an extra Cl atom in amorphous Ta36Si14N50, mean over cells, without zero-point energy
functional: PBEsol on rescaled r2SCAN geometries
remark: not checked against measurements; a most stable site has a host atom moved to another place, and a lower one may have been missed; the glass itself settled at a site, which makes this unsure; leaves out a cell with no converged saddle; for H in metallic glasses such barriers are mostly above the measured ones; a learned potential made the glass
activation energy for diffusion: 4.22 eV